With DFT-r2SCAN, we obtain for a tungsten-for-scandium substitution in cubic Sc2O3 (site 8a, first coordination shell 6 × O, average site–O distance 2.12 Å) a r_min(W–O), charge state q = +3 of 1.92 Å, an off-center displacement of W (charge state +3) of 0.01 Å, a r_min(W–O), charge state q = +1 of 2.03 Å, an off-center displacement of W (charge state +1) of 0.00 Å, a r_min(W–O), charge state q = 0 of 2.13 Å and an off-center displacement of W (charge state 0) of 0.00 Å.

With DFT-HSE06, we obtain for interstitial W in anatase TiO2 (I41/amd) (remark: this charge state isn't settled) a r_min(W–O), charge state q = +6 of 1.77 Å, a r_min(W–O), charge state q = +4 of 1.91 Å, a r_min(W–O), charge state q = +3 of 1.90 Å and a r_min(W–O), charge state q = +2 of 1.93 Å.

Calculations on a tungsten-for-aluminum substitution in alpha-Al2O3 with DD-RSH-CAM (remark: this charge state isn't settled) yield a r_min(W–O), charge state q = -4 of 2.09 Å, an off-center displacement of W (charge state -4) of 0.35 Å, a r_min(W–O), charge state q = -5 of 2.13 Å and an off-center displacement of W (charge state -5) of 0.46 Å.

With DD-RSH-CAM, we obtain for a tungsten-for-tin substitution in tetragonal SnO a r_min(W–O), charge state q = +2 of 1.87 Å, an off-center displacement of W (charge state +2) of 0.52 Å, a r_min(W–O), charge state q = +1 of 1.94 Å and an off-center displacement of W (charge state +1) of 0.36 Å.

Calculations on W on Ti's site in Pb2ZrTiO6 (R3m) with DD-RSH-CAM (remark: this charge state isn't settled) yield a r_min(W–O), charge state q = +2 of 1.83 Å, an off-center displacement of W (charge state +2) of 0.07 Å, a r_min(W–O), charge state q = -4 of 1.96 Å and an off-center displacement of W (charge state -4) of 0.11 Å.

With DFT-HSE06, we obtain for a tungsten-for-silicon substitution in orthorhombic Si2ON2 (Cmc2_1) a r_min(W–O), charge state q = -1 of 1.73 Å, an off-center displacement of W (charge state -1) of 0.71 Å, a r_min(W–O), charge state q = -2 of 1.73 Å, an off-center displacement of W (charge state -2) of 0.76 Å, a r_min(W–O), charge state q = -3 of 1.97 Å and an off-center displacement of W (charge state -3) of 0.67 Å.

With DD-RSH-CAM, we obtain for an interstitial tungsten atom in wurtzite BeO (remark: this charge state isn't settled) a r_min(W–O), charge state q = +6 of 1.81 Å, a r_min(W–O), charge state q = +5 of 1.79 Å, a r_min(W–O), charge state q = +4 of 1.91 Å, a r_min(W–O), charge state q = +3 of 1.98 Å, a r_min(W–O), charge state q = +2 of 2.03 Å and a r_min(W–O), charge state q = +1 of 2.07 Å.

Calculations on a tungsten-for-gallium substitution in corundum-type Ga2O3 with DFT-r2SCAN yield a r_min(W–O), charge state q = +3 of 1.84 Å, an off-center displacement of W (charge state +3) of 0.07 Å, a r_min(W–O), charge state q = +2 of 1.84 Å, an off-center displacement of W (charge state +2) of 0.08 Å, a r_min(W–O), charge state q = +1 of 1.99 Å and an off-center displacement of W (charge state +1) of 0.06 Å.

Calculations on an interstitial tungsten atom in cubic perovskite SrTiO3 with DFT-HSE06 yield a r_min(W–O), charge state q = +6 of 1.77 Å, a r_min(W–O), charge state q = +5 of 1.87 Å, a r_min(W–O), charge state q = +4 of 1.91 Å, a r_min(W–O), charge state q = +1 of 2.07 Å and a r_min(W–O), charge state q = 0 of 2.07 Å.

Calculations on a tungsten-for-hafnium substitution in polar orthorhombic HfO2 (Pca2_1) with DFT-HSE06 yield a r_min(W–O), charge state q = +2 of 1.82 Å, an off-center displacement of W (charge state +2) of 0.03 Å, a r_min(W–O), charge state q = +1 of 1.93 Å, an off-center displacement of W (charge state +1) of 0.04 Å, a r_min(W–O), charge state q = 0 of 2.04 Å and an off-center displacement of W (charge state 0) of 0.05 Å.

Calculations on interstitial W in bixbyite In2O3 (Ia-3) with DFT-r2SCAN (remark: this charge state isn't settled) yield a r_min(W–O), charge state q = +6 of 1.87 Å, a r_min(W–O), charge state q = +5 of 1.91 Å and a r_min(W–O), charge state q = +4 of 1.92 Å.

With DFT-HSE06, we obtain for an interstitial tungsten atom in tetragonal PbTiO3 (remark: this charge state isn't settled) a r_min(W–O), charge state q = 0 of 2.05 Å.

Calculations on a tungsten-for-zirconium substitution in t-ZrO2 with DD-RSH-CAM yield a r_min(W–O), charge state q = +2 of 1.81 Å, an off-center displacement of W (charge state +2) of 0.22 Å, a r_min(W–O), charge state q = +1 of 1.86 Å, an off-center displacement of W (charge state +1) of 0.19 Å, a r_min(W–O), charge state q = 0 of 2.02 Å and an off-center displacement of W (charge state 0) of 0.00 Å.

With DD-RSH-CAM, we obtain for an interstitial tungsten atom in triclinic HfZrO4 (P-1) (ordered alloy) a r_min(W–O), charge state q = 0 of 2.10 Å.

Calculations on a tungsten-for-lithium substitution in LiNbO3-type LiTaO3 with DFT-HSE06 yield a r_min(W–O), charge state q = +5 of 1.84 Å, an off-center displacement of W (charge state +5) of 0.16 Å, a r_min(W–O), charge state q = +4 of 1.84 Å, an off-center displacement of W (charge state +4) of 0.18 Å, a r_min(W–O), charge state q = +3 of 1.96 Å and an off-center displacement of W (charge state +3) of 0.20 Å.

With DD-RSH-CAM, we obtain for an interstitial tungsten atom in trigonal YOF (remark: this charge state isn't settled) a r_min(W–O), charge state q = +6 of 1.89 Å, a r_min(W–O), charge state q = +5 of 1.88 Å, a r_min(W–O), charge state q = +4 of 2.03 Å, a r_min(W–O), charge state q = +3 of 2.17 Å, a r_min(W–O), charge state q = +2 of 2.22 Å and a r_min(W–O), charge state q = +1 of 2.22 Å.